crystal & space group & system & method & remark & result \\
\hline
WZrN2 & No. 174 & - & DFT-PBEsol & - & density of states within about 0.4 eV of the Fermi level 0.165 states/eV per atom \\
Y2SrS3 & No. 164 & ordered, space group P3m1, 33% unlike pairs & optB88-vdW & doubtful: a label or description may not fit the structure that was computed & density of states within about 0.4 eV of the Fermi level 0.364 states/eV per atom \\
Sn7Ni2La3 & No. 65 & ε_[010] = -0.8%, uniaxial & optPBE-vdW & - & density of states within about 0.4 eV of the Fermi level 0.453 states/eV per atom \\
AlPdLu & No. 62 & uniaxial strain ∥ [001]: +3%, transverse dimensions constant & HISS & - & density of states within about 0.4 eV of the Fermi level 0.331 states/eV per atom; energy relative to the unstrained cell 7.105 meV/atom; uniaxial stress, positive in tension 3.860 GPa \\